| Formula | Space group | Case | Method | Remark | Result |
|---|---|---|---|---|---|
| amorphous ternary oxide containing indium and gallium in a mole ratio of 1 to 5 | - | O atom (bonded to 3 Ga; 2.90 Å from the defect) at an O vacancy (charge 0; the missing O was bonded to 4 Ga; nearest metals Ga at 1.9 Å, Ga at 1.9 Å, Ga at 2.4 Å, Ga at 2.8 Å and Ga at 3.1 Å) | HSE06 on r2SCAN geometries | such values missed their lab check; a learned potential made the glass; includes a lasting rearrangement of the glass | ¹⁷O quadrupolar coupling constant C_Q 6.91 MHz |
| baddeleyite-type HfO2 | - | scandium-tantalum pair (Sc_Hf–Ta_Hf), charge -1, spin 1/2, about C1 symmetry, nucleus: O with 1 Ta at 2.02 Å and 2 Hf at 2.07 to 2.12 Å, 2.02 Å from the atom with the most spin | PBEsol on HSE06 geometries | - | Fermi contact hyperfine coupling a_iso of ¹⁷O 3.54 MHz; electron–nuclear dipolar coupling constant T for ¹⁷O (A∥ = A_iso + 2T) -2.85 MHz; spin density integrated over the atom's Voronoi cell 0.036 electrons |
| hydroxylated (101) face of α-cristobalite SiO2 with 4.9 OH nm⁻² present as single silanols | - | band of the O-H stretch of weakly hydrogen-bonded OH bonded to Mg and Si (one mode per cell) at the reacting site after the step Mg-O-H* + HfCl4 → Mg-O-HfCl3* + HCl (earlier: MgCp2 binds at O-H and loses Cp as CpH, then H2O replaces the grafted group's Cp with OH, releasing CpH), 1.6 nm² cell | r2SCAN+rVV10 | the product may have lower forms | average length of the bonds undergoing the stretching vibration 0.974 angstrom; Cartesian spring constant between the bonded atoms along the internuclear axis 43.8 eV/Å²; H-bond contact distance between H and Cl 2.44 angstrom |
| amorphous-phase InGaZnO4 | - | O atom (bonded to 3 In and 1 Ga; 2.71 Å from the defect) at an O vacancy with one H 3.5 Å away (charge -1; as H on metal; the missing O was bonded to 3 In and 1 Ga; the metals nearest to the vacant site are In at 1.6 Å, In at 1.8 Å, In at 2.2 Å, Zn at 3.5 Å and Ga at 3.6 Å) | DFT (r2SCAN) | such values missed their lab check; a learned potential made the glass; metals trap two of the electrons, and in HSE06 such forms are almost never as stable as charge +1 | ¹⁷O quadrupolar coupling constant C_Q 4.97 MHz; η (EFG) 0.81 |
| amorphous ternary oxide containing gallium and zinc in a mole ratio of 1 to 2 | - | O atom (bonded to 1 Ga and 2 Zn; 3.34 Å from the defect) at an O vacancy with one H 4.0 Å away (charge -1; as H on metal; the missing O was bonded to 1 Ga and 2 Zn; the metals nearest to the vacant site are Zn at 1.4 Å, Zn at 1.7 Å, Ga at 2.1 Å, Ga at 3.1 Å and Zn at 3.2 Å) | LAK on r2SCAN geometries | such values missed their lab check; a learned potential made the glass; metals trap two of the electrons, and in HSE06 such forms are almost never as stable as charge +1 | ¹⁷O quadrupolar coupling constant C_Q 4.28 MHz |
| the product complex of the gas-phase protolysis Rh(hfac)(CO)2 + CH3CH(CH3)OH → Rh(CH3CH(CH3)O)(CO)2 + Hhfac | - | singlet; Hhfac: hexafluoroacetylacetone (enol), hfac: hexafluoroacetylacetonate | r2SCAN-D4//ωB97X-D3(BJ) | not checked against measurements | ΔH(298 K) relative to separated reactants 94.9 kJ/mol |
| Sb2Te3 | - | primary Sb recoil, tetradymite structure, bonded to 6 Te, 140-atom cell at 0 K, at r2SCAN+rVV10's lattice, kicked along [-1 0.39 0.61 0.14], 19° from pointing at a bonded neighbour, on a line that passes 1.0 Å from the Te atom 2.8 Å ahead, one trajectory after a recoil of 20.6 eV | r2SCAN molecular dynamics | - | recoil atom kinetic energy after 859.51 fs 0.02 eV; recoil atom kinetic energy after 1294.51 fs 0.11 eV |
| CoSi | P213 | carbon atoms inserted at random interstitial positions, 6.2 per 100 lattice sites, begun with parallel moments | DFT (PBEsol) | the interstitials may not be on their most stable site; a cell changed shape, which a film might not allow; not fully relaxed | crystallographic density Dx 6.61 g/cc; relative volume difference from the pristine crystal with the same number of sites (uncertain by 0.5 percentage points or more) 5.4 % |
| EI fragmentation Cr(C6H6)(CO)3 + e⁻ → [CO]⁺ + Cr(C6H6)(CO)2 + 2e⁻ (gas phase) | - | - | ωB97M-V//ωB97X-D3(BJ) | not checked against measurements; the double hybrid and the other functionals disagree; a ground state's spin is unsure | 0 K thermochemical limit for the reaction 15.97 eV |
| OH/H-terminated Ge(100)-(2×1) (one of each per dimer, all OH on the same side of the dimer row) | - | Cl atom (in BCl2; bonded to B; one of 2 alike) of reacted BCl3 (split into BCl2HO (with OH from the slab, with no bond to the surface) and Cl (on Ge)), coverage 0.78 per nm² | r2SCAN+rVV10 | other products may be lower | bond distance R(Cl–B) 1.77 angstrom; height above the topmost non-hydrogen atom of the adsorbate-free surface 2.9 angstrom |
| wurtzite ZnO | P63mc | Co on Zn's site, net spin 4 μB at charge +1 and 3 μB at charge 0 | DFT (r2SCAN) | from an extrapolated curve; such values missed their lab check | Franck–Condon relaxation energy in charge state +1 after a vertical transition from charge state 0 0.65 eV; Huang–Rhys factor on the q = +1 potential energy surface, starting from the q = 0 structure 11 |
| Si(001)-2×1 surface without adsorbates | - | band of the rock of PH2 bonded to Si (one mode per cell) at the reacting site after the step PH3(g) → PH2* + H* (at the two atoms of one dimer (bare Si and bare C)), 2.4 nm² cell | r2SCAN+rVV10 | not checked against measurements; the product may have lower forms | integrated IR absorption intensity per cell, polarised along the surface normal 0.2 km/mol |
| aqueous conversion of [Pb(C2H7O7P2)(H2O)4]⁺ (distorted pentagonal pyramidal, singlet, ligand bound by 2 phosphoryl O, protonated at alcohol O and phosphoryl O ×3) to [Pb(C2H7O7P2)(H2O)]⁺ (trigonal pyramidal, singlet, ligand bound by 2 phosphoryl O, protonated at alcohol O and phosphoryl O ×3) | - | balanced by liquid water; ligand, in any protonation state: 1-hydroxyethane-1,1-diphosphonate | LC-ωPBE-D3(BJ)/SMD//B3LYP-D4 with no outer waters | not checked against measurements | standard Gibbs energy difference (products − reactants) at 25 °C -25.0 kJ/mol |
| SiH4* → SiH3* + H* on a RuSi(110) slab (CsCl type, Ru/Si-terminated) with a preadsorbed Cl coverage of 8.2 nm⁻² | - | 0.97 nm² cell | rev-vdW-DF2 | this method missed its lab check on clean surfaces' barriers; the surface itself rearranges; the layer has a lower arrangement that the search missed; the layer rearranges into a higher form than its reference, and a lower one may exist; the search may have missed a lower arrangement of the layer | forward activation barrier from the adsorbed reactant 0.38 eV |
| Al(CH3)2 adsorbed on Al-terminated RuAl(100) precovered with 2.5 acac per nm² | - | 1.61 nm² cell, acac: acetylacetonate | RPBE//rev-vdW-DF2 | the same calculation in rev-vdW-DF2 missed its lab check on clean surfaces; the clean surface's cell may differ in width | adsorption energy relative to that on the clean surface (positive = destabilized) 0.63 eV |
| Cd_B-doped cubic BN (F-43m) at 3.12% B-site occupancy (2.7×10^21 cm^-3) | - | periodic array of neutral dopants, at the undoped r2SCAN lattice, no spin-orbit coupling | HSE06 on r2SCAN geometries | not checked against measurements; one dopant per cell can't show mixed charge states | number of free carriers each dopant contributes to the host bands 0.00 |
| GaSb (space group F-43m) doped with 2.7×10²⁰ cm⁻³ Si occupying 1.56% of the Ga sublattice | - | periodic array of neutral dopants, at the undoped r2SCAN+rVV10 lattice, no spin-orbit coupling | TASK on r2SCAN geometries | not checked against measurements | change in energy on doping of the lowest level arising from the conduction band edge splitting -0.100 eV; spectral weight carried by the lowest level arising from the conduction-band-edge splitting 81 %; energy shift on doping of the second-lowest component of the split conduction band minimum 0.110 eV; unfolding weight of the second CBM sublevel in order of increasing energy 16 % |
| gas-phase reaction RuO4 + SiCl(OSiH3)3 → RuO3(OSi(OSiH3)3)Cl | - | second reactant: a molecular model of a chloride; surface modeled: silica | transition-state theory with Eckart tunneling on PBE0-D3(BJ)//ωB97X-D3(BJ) | not checked against measurements | log10 k at 100 °C (high-pressure limit, k in cm³ molecule⁻¹ s⁻¹) -34.0; log10 k at 200 °C (high-pressure limit, k in cm³ molecule⁻¹ s⁻¹) -30.1; log10 k at 300 °C (high-pressure limit, k in cm³ molecule⁻¹ s⁻¹) -27.5; log10 k at 400 °C (high-pressure limit, k in cm³ molecule⁻¹ s⁻¹) -25.6 |
| BN | F-43m | Mn on B's site | DD-RSH-CAM | - | Mn–N nearest-neighbour bond length for charge -1 1.85 angstrom; off-centre displacement of the Mn atom at charge -1 0.00 angstrom |
| α-quartz GeO2 | P3121 | vacancy of Ge next to interstitial H, charge 0, spin 1/2, about C1 symmetry, nucleus: Ge with 4 O at 1.73 to 1.78 Å, 1.78 Å from the atom with the most spin | r2SCAN on HSE06 geometries | the isotropic part lacks core polarization | isotropic ⁷³Ge hyperfine constant 24.8 MHz; ⁷³Ge dipolar hyperfine constant T (A∥ = a_iso + 2T) 0.51 MHz |
| fluorinated m-HfO2(-111) with 18.3 F/nm² | - | reaction HfCl3* + F* + SiCl4(g) → HfCl4* + SiFCl3(g) at a top Hf atom (originally bonded to 6 F; already out on the surface, 6.3 Å from its lattice site), in a rebuilt form of the surface, 1.31 nm² cell | RPBE//r2SCAN+rVV10 | not checked against measurements; a state may be metastable; includes a rearrangement of the surface; the surface has many rebuilt forms, and lower ones may exist; the surface is metastable, as it has a lower form | energy of reaction for ligand uptake 0.92 eV |
| Si on C's site near the interface of nitrided SiO2 on the polar faces of 4H-SiC | - | 0.7 Å into the 4H-SiC from interface 1, the Si face, (0001), of 4H-SiC against nitrided SiO2, at a site bonded to 4 Si | hybrid DFT (HSE06) | one site in one model; includes a wider rearrangement of the stack; this method missed its lab check | vertical charge transition level (charge +2 to +1) above the valence-band maximum of 4H-SiC 1.04 eV; relaxation energy after the vertical transition from charge +2 to +1 1.02 eV; total mass-weighted displacement, +2/+1 3.2 amu^½ Å |
| GaAs | F-43m | Al on Ga's site at the Ga core of the 30° Shockley partial, Burgers vector 1/6⟨112⟩, line along ⟨110⟩, glide plane (111), core structure: glide set, with its core atoms paired along the line, one defect per 16.0 Å of line | DFT (r2SCAN) | - | d_min(Al–X) in bulk, X = any neighboring atom, charge state 0 2.45 angstrom; q_Löwdin(Al), bulk, defect charge 0 0.36 e; relaxation volume Ω_rel in the bulk for charge state 0 0.3 Å^3 |
| amorphous In-Ga-Zn oxide (In:Ga:Zn = 1:4:1) | - | O atom (bonded to 3 Ga; 2.81 Å from the defect) at an O vacancy (charge +2; the missing O was bonded to 2 Ga and 1 Zn; nearest metals Ga at 2.3 Å, Zn at 2.4 Å, Ga at 2.6 Å, Ga at 3.5 Å and Ga at 3.6 Å) | DFT (r2SCAN) | not checked against measurements; a learned potential made the glass; without the cell's charged background, about 0.2 eV higher per unit of positive charge; with the core hole its sign may differ | initial-state O 1s core-level binding energy shift relative to the O average in the defect-free film 0.24 eV; initial-state ΔBE(O 1s) vs. the same atom without the defect 0.46 eV |
| Ta grain-boundary diffusion in fcc Rh along the Σ5 (310)[001] symmetric tilt boundary | - | - | RPBE | the same calculation in r2SCAN missed its lab check | segregation energy relative to the most stable site in bulk Rh (negative = favourable) -0.20 eV |
| clean C54 TiSi2(001) surface | - | O atom (bonded to 2 Si and Ti of the surface) of reacted W(CO)6 (split into C6O5W (on Si and Ti) and O (on Si and Ti)), coverage 0.64 per nm² | r2SCAN ΔSCF on r2SCAN+rVV10 geometries | its lab check passed, but had no case like this; the thin slab distorts; the surface is metastable, as it has a lower form; other products may be lower | O 1s BE (vs. EF, one-point calibration to experiment) 531.31 eV |
| RhAl | Pm-3m | Si on Rh's site, rich limits set by the pure elements or spontaneous vacancies, ignoring other compounds | DFT (r2SCAN) | not checked against measurements | solution energy of Si under Rh-rich conditions, relative to bulk Si 3.63 eV; solution energy of Si under Al-rich conditions, relative to bulk Si 1.85 eV |
| monoclinic (P21/c) Hf0.5Zr0.5O2 with Ge on 6.25% of the cation sites and Ce on 6.25% of the cation sites | - | stress-free, one quasi-random Hf14Zr14Ge2Ce2O64 cell | DFT (PBEsol) | not checked against measurements | computed bandgap (counting any defect levels) 2.3 eV |
| amorphous ternary oxide containing indium and gallium in a mole ratio of 1 to 2 | - | O atom (neighbours Ga at 1.81 Å (which has 4 O), Ga at 1.88 Å (5 O), In at 2.14 Å (6 O)), defect-free, quenched sample 6 | DFT (r2SCAN) | not checked against measurements; a learned potential made the glass | initial-state O 1s core-level binding energy shift relative to the O average in the defect-free film -0.36 eV |
| wurtzite AlN | P63mc | S on N's site next to a vacancy of Al, charge -1, spin 1/2, about C1 symmetry, nucleus: Al with 4 N at 1.87 to 1.90 Å, 1.87 Å from the atom with the most spin | hybrid DFT (HSE06) | - | e²qQ/h of ²⁷Al 3.93 MHz; quadrupole asymmetry parameter 0.66; spin density integrated over the atom's Voronoi cell 0.001 electrons; PAW-sphere s spin population of the atom -0.003 electrons; net p-electron spin within the atom's projector augmented-wave sphere -0.005 electrons; atomic d spin population ρd (PAW sphere) 0.005 electrons |
| Al–N bond cleavage in Al(OH)F(H2O)-NHAl(OH)2(H2O) (a cluster model of AlN) by HCl in aqueous solution | - | 3 further explicit waters, etchant at 1 mol/L, its parts already together, a path on which the metal first binds the new group | ωB97M-V/C-PCM//B3LYP-D4 | this method missed its lab check; includes the metal's uptake of water; the metal may hold too few waters; forms with a further bridge, which can be much lower, were left out | Gibbs free energy of the reactant complex relative to the separated reactants at 25 °C -80.8 kJ/mol; ΔG‡(TS1) vs. separated reactants (Al–Cl formation, 25 °C) -25.7 kJ/mol; ΔG(INT) relative to isolated reactants (bond unbroken, new metal-bound group other than H₂O, T = 25 °C) -58.2 kJ/mol; relative Gibbs energy of TS2 (Al-N cleavage and H transfer, 25 °C, separated reactants = 0) 11.5 kJ/mol; relative free energy of the product complex (PC) at 25 °C, with the sum of the isolated reactants set to zero -91.6 kJ/mol |
| alpha-Al2O3 | R-3c | As on Al's site, net spin 0 μB at charge 0 and 1 μB at charge -1 | DD-r2SCAN | such values missed their lab check | Franck–Condon relaxation energy in charge state 0 after a vertical transition from charge state -1 2.16 eV; Huang–Rhys factor on the q = 0 potential energy surface, starting from the q = -1 structure 66; ħω_eff, charge state q = 0, along the 0/-1 configuration coordinate 28 meV; Franck–Condon relaxation energy in charge state -1 after a vertical transition from charge state 0 2.92 eV; Huang–Rhys factor on the q = -1 potential energy surface, starting from the q = 0 structure 100; ħω_eff, charge state q = -1, along the 0/-1 configuration coordinate 26 meV |